First-principles data

PET-OMat-S (machine-learned potential) gives a neutral missing Se atom in a sheet of TiSSe (36-atom cell, from the pure elements) a formation energy E_f of 1.2 eV.
MACE-MPA-0 (machine-learned potential) predicts that a neutral C vacancy in Zr2CSn MAX phase (space group P63/mmc) (32-atom cell, from the pure elements) has a formation energy E_f of 3.0 eV.
MACE-MPA-0 (machine-learned potential) gives a neutral native Y interstitial in Y₂PtZn (space group P4/mmm) (32-atom cell, from the pure elements) a formation energy E_f of 3.5 eV.
SevenNet-0 (machine-learned potential) predicts that a neutral missing Sb atom (3-fold site) in a sheet of Sb₂Se₃ (30-atom cell, Se-rich) has a formation energy E_f of 0.4 eV.
MACE-MPA-0 (machine-learned potential) predicts that a neutral missing Mo atom (site 2 of 2) in Mo₃CrN₄ (space group P-6m2) (32-atom cell, from the pure elements) has a formation energy E_f of 1.0 eV.
DFT (PBE) gives a neutral P interstitial in Na2PS3 (space group C2/m) (36-atom cell, from the pure elements) (remark: doubtful: it includes the strain energy of another functional's geometry) a formation energy E_f of 3.6 eV.
DFT-LDA predicts that a neutral missing Ti atom (site 3 of 3) in Ba₂SrTi₃O₉ (space group P4mm) (30-atom cell, from the pure elements) (remark: doubtful: it includes the strain energy of another functional's geometry) has a formation energy E_f of 15.2 eV.
DFT (PBE) predicts that a neutral Au-on-P antisite in Na4AuCuP2 (space group C2/m) (32-atom cell, from the pure elements) has a formation energy E_f of 1.7 eV.
SevenNet-l3i5 (machine-learned potential) gives a neutral missing O atom (next to 1 Al and 2 Ga) in InGaAl₂O₆ (space group Cm) (30-atom cell, from the pure elements) a formation energy E_f of 4.5 eV.
r2SCAN+rVV10 gives a neutral Ge antisite on the Zr site (5-fold site) in Zr₂V₂GeSi (space group P4mm) (24-atom cell, from the pure elements) a formation energy E_f of 3.8 eV.
DFT (PBE) predicts that a neutral Au antisite on the Mg site in Au₃Mg₂ (space group P-3m1) (30-atom cell, Mg-rich) (remark: doubtful: it includes the strain energy of another functional's geometry) has a formation energy E_f of 1.6 eV.
AM05 gives a neutral missing N atom (next to 1 Ge and 2 Si) in GeSi₅N₈ (space group I-4) (28-atom cell, from the pure elements) (remark: doubtful: it includes the strain energy of another functional's geometry) a formation energy E_f of 4.2 eV.
PET-OMat-S (machine-learned potential) predicts that a neutral missing Bi atom (next to 3 Sn and 1 Zn) in ZnSnBi₂ (space group R3m) (28-atom cell, from the pure elements) has a formation energy E_f of 1.1 eV.
DFT (PBEsol) predicts that a neutral missing C atom in stage-1 LiC₆ (under -3% of biaxial strain in the (0001) plane, 42-atom cell, C-rich) has a formation energy E_f of 4.6 eV.
DFT (PBE) gives a neutral Ge-on-V antisite in VWGe2Si2 (space group Amm2) (36-atom cell, from the pure elements) a formation energy E_f of 4.0 eV.
r2SCAN meta-GGA gives a neutral O interstitial in MgCd3Zn2O6 (space group P3m1) (36-atom cell, from the pure elements) a formation energy E_f of 1.0 eV.
DFT (PBE) predicts that a neutral Au antisite on the Al site (site 2 of 3) in BaTaAu₄Al₄ (space group P4mm) (30-atom cell, from the pure elements) has a formation energy E_f of 0.3 eV.
DFT (PBEsol) gives a neutral native Pt interstitial in Pt₃Ga₇ (space group Im-3m) (40-atom cell, Pt-rich) a formation energy E_f of 0.5 eV.
PBE+D3 predicts that a neutral missing In atom in zinc-blende InAs (space group F-43m) (32-atom cell, In-rich) (remark: doubtful: it includes the strain energy of another functional's geometry) has a formation energy E_f of 3.5 eV.
DFT-LDA gives a neutral Ti antisite on the Zr site in ZrTi₃N₄ (space group Pm-3m) (32-atom cell, from the pure elements) (remark: doubtful: it includes the strain energy of another functional's geometry) a formation energy E_f of -0.2 eV.
r2SCAN meta-GGA gives a neutral H interstitial in rutile IrO₂ (24-atom cell, O-rich) (remark: doubtful: it includes the strain energy of another functional's geometry) a formation energy E_f of 0.2 eV.
DFT (PBEsol) gives a neutral missing Al atom (site 1 of 3) in Al₅P₃Sb₂ (space group I-4m2) (30-atom cell, from the pure elements) a formation energy E_f of 2.8 eV.
DFT-LDA predicts that a neutral missing S atom (next to 3 Mo) in MoVS₄ (space group P-6m2) (24-atom cell, from the pure elements) (remark: doubtful: it includes the strain energy of another functional's geometry) has a formation energy E_f of 3.5 eV.
optB88-vdW gives a neutral missing Se atom in pyrite PdSe₂ (24-atom cell, Pd-rich) (remark: doubtful: it includes the strain energy of another functional's geometry) a formation energy E_f of 0.4 eV.
DFT (PBEsol) predicts that a neutral native Sc interstitial in ScInO₃ (space group P6₃/mmc) (30-atom cell, from the pure elements) (remark: doubtful) has a formation energy E_f of 0.9 eV.
MACE-MPA-0 (machine-learned potential) gives a neutral missing Mg atom in Na₂MgSn (space group P6₃/mmc) (under +1.5% of biaxial strain in the (0001) plane, 32-atom cell, from the pure elements) a formation energy E_f of 0.8 eV.
DFT (PBE) gives a neutral missing Ga atom (site 1 of 3) in Ga₃AlAs₄ (space group P3m1) (32-atom cell, from the pure elements) a formation energy E_f of 3.1 eV.
DFT (PBEsol) gives a neutral missing Zn atom (site 3 of 5) in CaZn₅O₆ (space group P3m1) (36-atom cell, from the pure elements) a formation energy E_f of 5.7 eV.
PBE+D3 predicts that a neutral native Sn interstitial in SnC (space group P6₃mc) (36-atom cell, Sn-rich) (remark: doubtful: it includes the strain energy of another functional's geometry) has a formation energy E_f of 7.3 eV.
PET-OMat-S (machine-learned potential) gives a neutral missing Ag atom in AgCoAl (space group I4mm) (27-atom cell, from the pure elements) a formation energy E_f of 1.1 eV.
SevenNet-l3i5+D3(BJ) (machine-learned potential) gives a neutral missing N atom (site 3 of 5) in In₃GaAlN₅ (space group R3m) (30-atom cell, from the pure elements) a formation energy E_f of 4.4 eV.
DFT (PBE) gives a neutral missing C atom (site 2 of 6) in TiSiC₂ (space group P3m1) (36-atom cell, from the pure elements) (remark: doubtful: it includes the strain energy of another functional's geometry) a formation energy E_f of 1.0 eV.